Calculated properties

Compound & Symmetry & Theory & Formation energy [eV per atom] \\
\hline
TiIrZn2 & No. 216 & r²SCAN & -0.5 \\